Computed values

formula	symmetry	case	method	result
NbTa4W	Amm2, No. 38	-	r2SCAN	density of states N(E) averaged over approximately EF ± 0.4 eV 1.100 states/eV per atom; max. Γ phonon freq. (computed cell) 202.7 cm⁻¹; mixing energy relative to Nb5W and Ta5W in the Cmmm structure -2.262 meV per atom
Sc3Zr2TiCo6	Cmmm	-1.2% biaxial strain in the (001) plane	PBEsol	density of states N(E) averaged over approximately EF ± 0.4 eV 0.775 states/eV per atom; spin polarization near EF 6.85 %; largest on-site spin moment 0.620 μB; strain energy Es 2.976 meV per atom; mean in-plane stress σ∥ (positive = tensile) -2.543 GPa
C2NbSe4Ta3	Cm, No. 8	-	HSE06+D3(BJ)	density of states N(E) averaged over approximately EF ± 0.4 eV 0.164 states/eV per atom; mixing energy relative to Nb2CSe2 and Ta2CSe2 in the R-3m structure -2.718 meV per atom
LuCoC	P42/mmc	-	PBEsol	density of states N(E) averaged over approximately EF ± 0.4 eV 0.638 states/eV per atom; spin polarization near EF -21.19 %; max. Γ phonon freq. (computed cell) 903.7 cm⁻¹; largest on-site spin moment 0.376 μB
GaTi5	Cmmm, No. 65	-	LDA	density of states N(E) averaged over approximately EF ± 0.4 eV 1.311 states/eV per atom
Mg3N6NbTa2	C2/m, No. 12	-	r²SCAN+SOC	density of states N(E) averaged over approximately EF ± 0.4 eV 0.307 states/eV per atom; mixing energy relative to MgTaN2 and MgNbN2 in the R-3m structure -5.711 meV per atom
tungsten digermanide	P6_222, No. 180	-	LDA	density of states N(E) averaged over approximately EF ± 0.4 eV 0.333 states/eV per atom
ScSe2Y	Cm, No. 8	-	SCAN	density of states N(E) averaged over approximately EF ± 0.4 eV 0.431 states/eV per atom
Ir2Ru	Cmcm, No. 63	-	HSE06	density of states N(E) averaged over approximately EF ± 0.4 eV 0.813 states/eV per atom
NbVNi4	Cmmm	-	HSE06	density of states N(E) averaged over approximately EF ± 0.4 eV 0.358 states/eV per atom; max. Γ phonon freq. (computed cell) 285.0 cm⁻¹
Pt5Se6Te4	P3m1, No. 156	+1.5% uniaxial strain along [11-20]	r²SCAN+SOC	density of states N(E) averaged over approximately EF ± 0.4 eV 0.316 states/eV per atom
Pd3Ta	R-3m, No. 166	-	HSE06	density of states N(E) averaged over approximately EF ± 0.4 eV 1.125 states/eV per atom